Calculated properties

## Sr4CaTe5 (110) (I4/mmm), slab thickness = 13.1 Å
N12 results
remark: doubtful: it includes the strain energy of another functional's geometry
surface energy: 0.25 J/m2

## AgSnInSe3 (010) (Cmcm), slab thickness = 13.4 Å
HSE06 hybrid DFT results
surface energy: 0.09 J/m2

## HfPd4Zn5 (110) (P4/mmm), slab thickness = 4.4 Å
MACE-MPA-0 (machine-learned potential) results
surface energy: 1.21 J/m2

## CoCu7 (010) (P2_1/m), slab thickness = 3.7 Å
MEAM (force field) results
surface energy: 1.45 J/m2

## Hf2Zr3N5 (001) (I4/mmm), slab thickness = 11.3 Å
HSE06 hybrid DFT results
remark: doubtful: it includes the strain energy of another functional's geometry
surface energy: 1.57 J/m2

## LaIr2SnSb (P4/nmm), (100) surface, 8.8 Å film
MACE-MPA-0 (machine-learned potential) results
surface energy: 0.87 J/m2

## CSi7 (100) (C2/m), slab thickness = 11.2 Å
HSE06 hybrid DFT results
remark: doubtful: it includes the strain energy of another functional's geometry
surface energy: -0.58 J/m2

## USiS (100) (P4/nmm), slab thickness = 9.3 Å
r2SCAN meta-GGA results
remark: doubtful: it includes the strain energy of another functional's geometry
surface energy: 1.29 J/m2

## NbV5 (10-10) (P-3m1), slab thickness = 11.1 Å
SOGGA results
remark: doubtful: it includes the strain energy of another functional's geometry
surface energy: 2.97 J/m2

## RuNiCuAl2 (I4mm), (110) surface, 4.2 Å film
r2SCAN meta-GGA results
surface energy: 2.07 J/m2

## La2PtAs2 (10-10) (P6_3/mmc), slab thickness = 15.0 Å
GGA-PBEsol results
surface energy: 1.35 J/m2

## Ti5MoC6 (C2/m), (010) surface, 13.7 Å film
r2SCAN meta-GGA results
surface energy: 3.58 J/m2

## Sr2ScBiO6 (P21/c), (010) surface, 5.8 Å film
r2SCAN+D3(BJ)-ATM results
surface energy: 1.34 J/m2

## Mg5Pt3 (I4/mcm), (101) surface, 7.0 Å film
DFT-LDA results
remark: doubtful: it includes the strain energy of another functional's geometry
surface energy: 1.42 J/m2

## Rh4Zn3Sb (100) (I4/mmm), slab thickness = 8.6 Å
HSE06 hybrid DFT results
remark: doubtful: it includes the strain energy of another functional's geometry
surface energy: 1.59 J/m2

## Sc2Mn2CSi2 (100) (I4/mmm), slab thickness = 9.4 Å
GGA-PBEsol results
surface energy: 1.94 J/m2